When TiBr4/RuAl(110), clean surface (adsorbed as the whole molecule, 1.00 per square nanometre) is calculated with r2SCAN+rVV10 (remark: partly dissociated, with a bond stretched by over 18%; at best metastable, as a reacted form is lower in r2SCAN+rVV10), the shortest bond from adsorbate Br to surface Ru is 2.61 Å, the shortest bond from adsorbate Ti to surface Ru is 2.11 Å and the maximum adsorption-induced Br–Ti bond length change is 0.442 Å.
We ran DFT (r2SCAN) on face-centered cubic Cu(110) with one adsorbed F atom in each surface cell (cell cross-section parallel to the surface: 108 Å²) (remark: not checked against measurements) and found that its share of surface-reflected electrons that conserve k∥ is 0.86 and its interband reflection probability of electrons is 0.00.
When HfI4 adsorbed on a full inhibitor layer of ethanol (bound by EtOH → C2H5O* + ½ H2; 5.7 per nm²), less one molecule per cell, on bare ruthenium(0001) (1.57 nm² surface unit cell) is calculated with rev-vdW-DF2//r2SCAN+rVV10 (remark: not checked against measurements; it binds more strongly between the inhibitors), the non-dissociative adsorption energy (negative if bound) is -0.42 eV.
We ran RPBE on rescaled r2SCAN geometries on a free-standing 0.67 nm thick (110) film of Mo (Im-3m) (3 atomic layers) and found that its g(EF), electronic density of states per atom at the Fermi level is 0.961 states/(eV atom).
We ran scalar-relativistic PBE0 on a pair of neutral B and Au atoms in vacuum (ΔE = E_pair − ΣE_atom, lowest electronic state identified) (remark: not checked against measurements) and found that its E_int at R = 0.5 Å is 632.5 eV, its E_int at R = 0.6 Å is 361.3 eV, its E_int at R = 0.7 Å is 211.5 eV, its E_int at R = 0.8 Å is 122.9 eV, its E_int at R = 0.9 Å is 71.89 eV and its E_int at R = 1 Å is 42.05 eV.
We ran ωB97M-V//ωB97X-D3(BJ) on gaseous MoH(CO)4 (name: tetracarbonylhydridomolybdenum) and found that its change in anion energy upon geometry optimization from the neutral structure is -0.83 eV.
When ZrCp(NMe2)3 adsorbed on bare α-Al2O3(0001) (coverage 0.73 per nm², reacted: split into ZrC6H18N3 (on Al and O) and C5H5 (on Al), 5 Zr-C bonds opened) is calculated with ωB97M-V//r2SCAN+rVV10 (remark: not checked against measurements; other products may be lower), the adsorption energy of the reacted state relative to the gas-phase molecule (negative if exothermic) is -5.76 eV.
When a substitutional nitrogen impurity (N_O) in low-density (5.24 g cm⁻³) amorphous InGaZnO4 (O site, d(Ga–O) = 1.80, 1.87 Å and d(Zn–O) = 1.95 Å in the defect-free cell) is calculated with hybrid DFT (HSE06) (remark: a learned potential made the glass; not checked against measurements, and a related check on crystals missed; a single hole may be bound too weakly; one site in one model), the effective correlation energy U_eff is 0.89 eV.
We ran r2SCAN+rVV10 on the reaction OctSH → C8H17S* + H* (by C-H scission; OctSH = 1-octanethiol) on bare tungsten(110) (1.48 nm² surface unit cell) (remark: crowded by its periodic images) and found that its qB(reacting W, TS) from Bader charge analysis is 0.28 e, its qB(reacting C, TS) from Bader charge analysis is -0.25 e and its qB(reacting H, TS) from Bader charge analysis is -0.19 e.
When ruthenium incorporated on the yttrium sublattice in cubic yttrium oxide (8a site, CN = 6 (O), d_avg = 2.28 Å) is calculated with hybrid DFT (HSE06) (remark: a further charge may be stable), the highest stable charge state is 2 e.
We ran LDA on r2SCAN+rVV10 geometries on a freestanding (110) film of cubic-phase CeO2 (fluorite, space group Fm-3m) with a thickness of 8 cation layers (clean film held at -2% biaxial lattice strain) (remark: not checked against measurements) and found that its γ_surf (mean of both faces, relative to the equally strained crystal) is 1.33 J m-2, its energy relative to the bulk cubic (fluorite, Fm-3m) phase without strain is 414.0 meV per cation, its energy of the equally strained crystal that it was cut from relative to the bulk cubic (fluorite, Fm-3m) phase without strain is -2.7 meV per cation and its absolute vacuum-level difference between the two surfaces is 0.00 eV.
We ran RPBE//r2SCAN+rVV10 on the etch step (*O)3Si(OH) + HF(g) → (*O)2SiF(OH) + *OH (HF breaking the Si-O back bond, with a neighbouring group of the surface as the proton's relay) on amorphous SiO2 slab with an areal density of 4.1 OH per nm² (site with one Si atom initially bonded to four O atoms (1.60, 1.63, 1.64, 1.64 Å), 1.45 nm² surface cell) (remark: r2SCAN+rVV10 missed its lab check on barriers; a higher saddle may lie on the way; a lower path may exist; one patch of a glass that a learned potential made; one site of one small amorphous model; the saddle covers only a later part of the step; the surface is metastable, as it has a lower form) and found that its ΔE‡ relative to the adsorbed state is 2.54 eV and its energy of the TS referenced to the separated reactants is 2.27 eV.
We ran PBE0-D3(BJ) on the gas-phase reaction ScCp2I → ScCp2 + I (remark: not checked against measurements) and found that its DH_298 (bond dissociation enthalpy) is 347.0 kJ/mol and its reaction entropy change at 298 K, 1 bar is 138 J/(mol K).
We ran one-shot HSE06 on r2SCAN+rVV10 orbitals and geometries on a free-standing rutile (P42/mnm) TiO2(100) slab with 3 cation layers (zero adsorbate coverage) (remark: not checked against measurements; these methods wrongly put other TiO2 phases below rutile) and found that its total energy minus that of the bulk rutile (P42/mnm) phase is 494.2 meV per cation.
We ran HSE06-D3(BJ)//r2SCAN+rVV10 with a ωB97M-V cluster correction on the etch step (*Si)SiHCl2 + HCl(g) → *SiH + SiHCl3(g) (HCl breaking the last Si-Si back bond) on H-covered Si(111) with one adatom bound to each topmost Si (1.15 nm² supercell) (remark: not checked against measurements) and found that its reactant adsorption energy (negative if bound) is -0.21 eV, its overall reaction energy (isolated reactants to isolated products) is -0.53 eV, its relative energy of the adsorbed product state (separated reactants = 0) is -0.87 eV and its E_des of the gaseous product is 0.34 eV.
We ran r2SCAN+rVV10//rev-vdW-DF2 on the formation of surface-bound Al(CH3CH(CH2)CH3) and CH3CH(CH2)CH3 fragments from adsorbed Al(CH3CH(CH2)CH3)2 on the (110) face of IrAl terminated by aluminum and iridium (remark: the same calculation in rev-vdW-DF2 missed its lab check) and found that its activation energy from the adsorbed reactant is 0.43 eV.
We ran B3LYP-D4/C-PCM on the first transition state in the aqueous oxidation of the Si-Ge bond of SiH2(OH)-Ge(SiH3)3 (a cluster model of SiGe) by HO2⁻ (3 further explicit waters, etchant at 1 mol/L, multistep oxidation; at this point: Si-O forms) and found that its silicon–germanium separation along the bond to the leaving group is 2.390 Å, its absolute value of the imaginary frequency is 89 cm^-1, its d(Si–O) of the forming bond is 2.441 Å and its angle between the forming bond and the leaving-group bond is 85 °.
When the P21/c monoclinic phase of ZrO2 with Ce dopants occupying 3.12% of cation sites (cell and ions relaxed to zero stress, single Zr31CeO64 SQS cell) is calculated with hybrid DFT (HSE06), the mean strain-clamped static permittivity, electronic plus ionic is 19.6, the smallest principal component of the clamped static dielectric tensor is 16.7, the intermediate principal component of the static permittivity tensor (clamped) is 20.3 and the largest principal static εr at constant strain is 22.0.
We ran DFT (r2SCAN) on near-interfacial nitrogen vacancy in the Al2O3/Al0.25Ga0.75N(0001) system (1.5 Å into the Al0.25Ga0.75N from interface 1, the Ga face, (0001), of Al0.25Ga0.75N against Al2O3, total charge +1, reaction: the N vacancy + H2 → 2 H on its cations) (remark: one path at one site in one model; the H2 is bound to the site; not checked against measurements) and found that its ETS − EFS is 1.77 eV.
We ran LAK on r2SCAN geometries on an O atom (neighbours Ga at 1.89 Å (which has 4 O), Zn at 2.06 Å (4 O), In at 2.13 Å (6 O), Zn at 2.28 Å (5 O); 2.31 Å from the defect) at interstitial H (charge 0; as H on metal; nearest metals Zn at 1.7 Å, Ga at 2.3 Å, Ga at 2.6 Å, Ga at 2.9 Å and Ga at 3.0 Å) in a-InGaZnO (In:Ga:Zn = 1:2:1) (remark: a learned potential made the glass; this form is never the stable one in HSE06) and found that its ¹⁷O isotropic hyperfine coupling constant is -61.1 MHz, its principal value of A(¹⁷O) with the smallest magnitude is -42.7 MHz, its oxygen-17 principal hyperfine parameter A of intermediate magnitude is -43.2 MHz and its ¹⁷O hyperfine tensor eigenvalue of greatest magnitude is -97.3 MHz.
When the reaction La* + 3 F* + 3 SiCl4(g) → La vacancy + LaCl3(g) + 3 SiFCl3(g) at a top La atom (originally bonded to 9 F) on LaF3 (0001) surface (surface unit cell of 1.33 nm²) is calculated with RPBE//r2SCAN+rVV10 (remark: r2SCAN+rVV10 missed its lab check on which materials etch), the overall reaction energy, normalized per atom removed is 1.98 eV.
We ran PBEsol on HSE06 geometries on Mn on Hf's site in monoclinic HfO2 (P21/c) (charge +2, spin 5/2, about C1 symmetry, nucleus: O with 1 Mn at 2.05 Å and 2 Hf at 2.29 to 2.39 Å, 2.05 Å from the atom with the most spin) and found that its ¹⁷O A_iso is -4.78 MHz, its electron–nuclear dipolar coupling constant T for ¹⁷O (A∥ = A_iso + 2T) is -13.8 MHz, its CQ(¹⁷O) is -4.56 MHz and its N↑ − N↓ in the atom's Voronoi cell is 0.596 electrons.
We ran optB88-vdW//rev-vdW-DF2 on H2 adsorbed on Al/Co-terminated CoAl(110) (remark: the same calculation in rev-vdW-DF2 missed its lab check; some starts fell apart, so it may be short-lived) and found that its chemisorption or physisorption energy (negative if bound) is -0.05 eV.
We ran rev-vdW-DF2 on the reaction Ru(chd)(CO)* → Ru(chd)* + CO* on Ru/Si-terminated CsCl-type RuSi(110) (chd: 1,3-cyclohexadiene) (remark: this method missed its lab check) and found that its activation energy from the adsorbed reactant is 0.64 eV.
When CO2 adsorbate on hydroxylated hexagonal wurtzite ZnO(10-10) with surface densities of 3.0 nm⁻² terminal OH, 3.0 nm⁻² bridging OH and 3.0 nm⁻² H2O (adsorbed as the whole molecule, 0.75 per square nanometre) is calculated with HSE06-D3//r2SCAN+rVV10 (remark: not checked against measurements; at best metastable, as a reacted form is lower in r2SCAN+rVV10), the E_slab+ads − E_slab − E_ads,free is -0.31 eV.
When bis(ethylcyclopentadienyl)ruthenium adsorbed on amorphous Si2N2O surface terminated with 1.7 NH2, 3.4 OH and 3.4 NH groups per nm² (1.18 nm² surface unit cell) is calculated with transition-state theory on optB88-vdW//r2SCAN+rVV10 (remark: not checked against measurements; one patch of a glass that a learned potential made; the slab has a lower form), the Arrhenius activation energy Ea,des for desorption of the intact molecule, T = 250 °C is 1.02 eV, the log10 k_des (k_des in s⁻¹) for desorption of the intact molecule at 150 °C is 5.3, the log10 k_des (k_des in s⁻¹) for desorption of the intact molecule at 250 °C is 7.6, the log10 k_des (k_des in s⁻¹) for desorption of the intact molecule at 350 °C is 9.2 and the log10 k_des (k_des in s⁻¹) for desorption of the intact molecule at 450 °C is 10.3.
We ran ωB97M-V/SMD//B3LYP-D4 with no outer waters on [Ru(C2H3N3)(OH)(H2O)4]²⁺ in aqueous solution (octahedral, doublet, ligand bound by 1 ring N, protonated at ring N; ligand, in any protonation state: 1,2,3-triazole) and found that its q_IAO(Ru) is 1.31 e, its intrinsic atomic orbital charge on the 1,2,3-triazole ligand is 0.31 e, its mean q_IAO per H₂O ligand is 0.21 e, its intrinsic atomic orbital (IAO) charge of the hydroxo ligand is -0.44 e, its IAO partial charge of the most positively charged hydrogen atom is 0.451 e and its spin population at the Ru center is 0.85.
We ran DFT (r2SCAN) on dissolved Si in TiAl3 (I4/mmm) (rich limits set by the pure elements or spontaneous vacancies, ignoring other compounds) (remark: this method missed its lab check; this route is in doubt) and found that its equilibrium Ea for Al-vacancy-assisted diffusion from the ground-state site, Ti-rich is 2.97 eV and its equilibrium activation energy Q for diffusion via Al vacancies in the Al-rich limit, measured from its lowest-energy site is 3.55 eV.
We ran PBE0-D3(BJ)//ωB97X-D3(BJ) on the gas-phase ion-pair dissociation e⁻ + TiClBr3 → TiClBr2⁺ + Br⁻ + e⁻ (remark: not checked against measurements) and found that its thermodynamic threshold energy at 0 K is 8.67 eV.
We ran RPBE//rev-vdW-DF2 on the reaction ScHI2* → ScI2* + H* on Al/Sc-terminated Al3Sc(111) (remark: this method puts whole depositions too far uphill) and found that its reaction energy with each species adsorbed separately is -0.12 eV.
When the band of the bend of OH bonded to three La (mixed with the bend of OH bonded to two La; the 5th highest in wavenumber of 6 such; 6 modes per cell) on hydroxylated hexagonal La2O3(0001) surface with 10.0 OH/nm² (1.2 nm² supercell) is calculated with r2SCAN+rVV10 (remark: such values missed their lab check in r2SCAN+rVV10; one of several forms of this termination), the mean harmonic wavenumber weighted by IR intensity is 515 cm^-1 and the harmonic freq. (deuterated, H → D) is 406 cm^-1.
When wurtzite ZnO doped with 50% Be on the cation sites (cell and ions relaxed to zero stress, single Zn24Be24O48 SQS cell) is calculated with DFT (r2SCAN) (remark: not checked against measurements), the unit-cell dimension a is 2.967 Å and the lattice parameter c is 4.791 Å.